{"compound": "Cs2KIF8", "space_group": "I-4m2", "method": "r²SCAN", "in-plane (ab) electron effective mass [m0]": 6.3, "electron effective mass along the c axis [m0]": 6.4}
{"compound": "Cs4GeSiS6", "space_group": "Cm", "method": "r2SCAN+rVV10", "electron effective mass m_e* at 21° to [101] [m0]": 1.3, "m_e* along b [m0]": 2.6, "m_e* along [10−1] [m0]": 8.2}
{"compound": "SrSO3", "space_group": "P21/m", "method": "r²SCAN", "m_n* at 22° to the bc-plane normal [m0]": 0.85, "m_e* along b [m0]": 1.2, "electron effective mass m_e* at 8° to [10−1] [m0]": 1.5}
{"compound": "ZrNF", "space_group": "R-3m", "method": "r²SCAN", "in-plane (ab) electron effective mass [m0]": 0.59}
{"compound": "(NH4)4(HTeOF3)(HTeSO5F3)(SO4)", "space_group": "P1", "method": "r2SCAN+rVV10", "electron effective mass m_e* at 10° to [1−11] [m0]": 2.4, "electron effective mass m_e* at 9° to [1−1−1] [m0]": 4.1}
{"compound": "CoSbAsO6", "space_group": "P-31c", "method": "r2SCAN+U", "in-plane (ab) electron effective mass [m0]": 0.30, "electron effective mass along the c axis [m0]": 0.39}
{"compound": "HfZrPt2Sn2", "space_group": "Pm", "method": "r²SCAN", "m_e* along b [m0]": 0.82, "m_n* at 19° to the bc-plane normal [m0]": 0.84, "electron effective mass at 19° from the c axis [m0]": 0.85}
{"compound": "RbCaScBr6", "space_group": "P-31c", "method": "r2SCAN+rVV10", "in-plane (ab) electron effective mass [m0]": 33, "electron effective mass along the c axis [m0]": 30}
{"compound": "HgThCl6", "space_group": "R-3", "method": "r2SCAN+rVV10", "in-plane (ab) electron effective mass [m0]": 1.8, "electron effective mass along the c axis [m0]": 1.1}
{"compound": "LiBaScSe3", "space_group": "Cmcm", "method": "r²SCAN", "m_e* along a [m0]": 0.34, "m_e* along b [m0]": 0.82, "electron effective mass along the c axis [m0]": 1.0}
{"compound": "Ba2HfF8", "space_group": "Cm", "method": "r²SCAN", "electron effective mass at 13° from the c axis [m0]": 1.8, "m_e* along b [m0]": 5.0, "m_n* at 13° to the bc-plane normal [m0]": 7.2}
{"compound": "NaZnInCl4", "space_group": "P2_1/m", "method": "r2SCAN+rVV10", "electron effective mass at 2° from the c axis [m0]": 0.69, "m_e* along b [m0]": 1.1, "m_n* at 2° to the bc-plane normal [m0]": 2.6}
{"compound": "RaSrCl4", "space_group": "P4/mmm", "method": "r2SCAN+rVV10", "in-plane (ab) electron effective mass [m0]": 0.50, "electron effective mass along the c axis [m0]": 0.47}
{"compound": "Ba2SrWO6", "space_group": "R-3", "method": "r²SCAN", "in-plane (ab) electron effective mass [m0]": 0.91, "electron effective mass along the c axis [m0]": 0.87}
{"compound": "scheelite CaWO4", "method": "r²SCAN", "in-plane (ab) electron effective mass [m0]": 3.1, "electron effective mass along the c axis [m0]": 6.3}
{"compound": "CsK3ZnBi2", "space_group": "P6_3/mmc", "method": "r2SCAN+rVV10", "in-plane (ab) electron effective mass [m0]": 0.21, "electron effective mass along the c axis [m0]": 0.15}